* SnAgSb in F-43m: PET-OMAD-S (machine-learned potential) (remark: without LO-TO splitting) top zone-centre optical mode 105 cm^-1
* Mn3CrZr4 in P4/mmm: PET-OMat-S (machine-learned potential) (remark: without LO-TO splitting) top zone-centre optical mode 201 cm^-1
* Co6IrGe4 in P3m1: SevenNet-0 (machine-learned potential) (remark: without LO-TO splitting) top zone-centre optical mode 276 cm^-1
* Zn2Sn3SeTe4 in R3m: PET-OMat-S (machine-learned potential) (remark: without LO-TO splitting) top zone-centre optical mode 155 cm^-1
* MgCl2, sheet, +1% biaxial strain in its plane: r2SCAN meta-GGA (remark: without LO-TO splitting) top zone-centre optical mode 392 cm^-1
* PdCuAu6 in I4/mmm: EAM (force field) (remark: without LO-TO splitting) top zone-centre optical mode 164 cm^-1
* Sn2Hg4S3Te3 in P3m1: PET-MAD-S 1.6 (machine-learned potential) (remark: without LO-TO splitting) top zone-centre optical mode 185 cm^-1
* ZnNa2SiSe4 in I-42m: DFT (PBEsol) (remark: without LO-TO splitting) top zone-centre optical mode 429 cm^-1
* Al6Co5 in Immm: DFT (PBEsol) (remark: without LO-TO splitting) top zone-centre optical mode 405 cm^-1
* BeLiP in P63/mmc: MACE-MPA-0 (machine-learned potential) (remark: without LO-TO splitting) top zone-centre optical mode 626 cm^-1
* In7NAs6 in R3m: PET-OMat-S (machine-learned potential) (remark: without LO-TO splitting) top zone-centre optical mode 473 cm^-1
* Sr3GeS in Pm-3m: PBEsol+SOC (remark: without LO-TO splitting) top zone-centre optical mode 303 cm^-1